r²SCAN+rVV10 gives C12H16GaNO5W (space group P-1) an average Bader volume of N of 8.4 Å³, an average Bader volume of H of 7.4 Å³, an average Bader volume of Ga of 14.3 Å³, an average Bader volume of W of 13.9 Å³, an average Bader volume of C of 9.5 Å³ and an average Bader volume of O of 19.8 Å³.

DFT (r2SCAN) predicts that MgH4C4O6 (space group C2/c) has a bulk modulus B of 44 GPa.

r²SCAN+rVV10 gives FrCoAmSe3 (space group Cmcm) a mean atoms-in-molecules (AIM) charge on Fr of 0.81 e, a mean atoms-in-molecules (AIM) charge on Co of 0.70 e, a mean atoms-in-molecules (AIM) charge on Am of 1.61 e and a mean atoms-in-molecules (AIM) charge on Se of -1.04 e.

DFT (r2SCAN) gives Hf2AuP (space group R-3m) a bulk modulus B of 142 GPa.

DFT (r2SCAN) predicts that SrPt4Tl (space group F-43m) has an optical dielectric constant (real part, 633 nm) of 8.9 and an imaginary part of the dielectric function at 633 nm of 33.

hybrid DFT (HSE06) gives Sr2InIrO6 (space group Fm-3m) a largest magnitude of the magnetisation integrated over one Ir-centred atomic sphere of 0.92 μ_B and a largest magnitude of the magnetisation integrated over one O-centred atomic sphere of 0.10 μ_B.

DFT (r2SCAN) gives ErBi2O4Cl (space group P4/mmm) an erbium 5d occupation number per atom of 1.1, an occupied Er 5d band centre relative to the VBM of -2.99 eV, a bismuth 6s occupation number per atom of 1.7, an occupied Bi 6s band centre relative to the VBM of -8.15 eV, a bismuth 6p occupation number per atom of 1.4 and an occupied Bi 6p band centre relative to the VBM of -3.42 eV.

r²SCAN+rVV10 gives Cs4UNp3Se8 (space group R-3m) a mean atoms-in-molecules (AIM) charge on Cs of 0.77 e, a mean atoms-in-molecules (AIM) charge on U of 1.86 e, a mean atoms-in-molecules (AIM) charge on Np of 1.79 e and a mean atoms-in-molecules (AIM) charge on Se of -1.29 e.